With HSE06 hybrid DFT, we obtain for an N vacancy near the interface of SiO2 on GaN(1-100) (6.2 Å into the GaN from interface 2, at a site bonded to 4 Ga) (remark: one site in one model; this method missed its lab check) an isotropic 69Ga hyperfine parameter at the most spin-polarized atom in charge state 0 of 1138.8 MHz.
Calculations on a Ga dangling bond (backed by three N) near the interface of Al2O3 on Al0.25Ga0.75N(0001) (0.8 Å into the Al0.25Ga0.75N from interface 1, the Ga face, (0001), of Al0.25Ga0.75N against Al2O3) with HSE06 hybrid DFT (remark: one site in one model; this method missed its lab check) yield an isotropic 69Ga hyperfine parameter at the most spin-polarized atom in charge state 0 of 2879.3 MHz.